formula & system & method & remark & net Ru deposition per ALD cycle at 200 °C [atoms/nm²] & net Ru deposition per ALD cycle at 300 °C [atoms/nm²] & net Ru deposition per ALD cycle at 400 °C [atoms/nm²] \\
\hline
thermal (plasma-free) ALD of Ru on Ru(10-11), Ru(Me-amd)2(CO)2 + B2H6 chemistry & doses: 10 Pa for 2 s then 100 Pa for 10 s, with 5 s purges, Me-amd: N,N'-dimethylacetamidinate & a mean-field microkinetic model on rev-vdW-DF2 (worse than guessing on published processes) & this model missed its lab check; the precursor already loosens a ligand as it lands; the model has no sink for the precursor's carbon, so any that stays limits growth; no growth of Ru, with solid B favoured; that may be false, as this functional puts deposition too far uphill & 0.00 & 0.00 & 0.00 \\